compound  space group  system  method  result
Fe₂Ni  No. 164  under biaxial strain of -0.75% in the (101̄0) plane  DFT-PBEsol  computed band gap E_g 0.00 eV
AsFeSSb  No. 129  -  DFT-PBE  mean density of states in a window of roughly ±0.2 eV centred on E_F 0.633 states/eV per atom; spin polarization near the Fermi level -38.56 %; maximum spin magnetic moment on a single atom 1.988 μB
O₃TiV  No. 221  at p = 4 GPa  SCAN  net spin moment 0.60 μ_B/atom
Ag₄KO₄Sc  No. 119  at p = 10 GPa  DFT (LDA)  CBM effective mass 0.31 m_e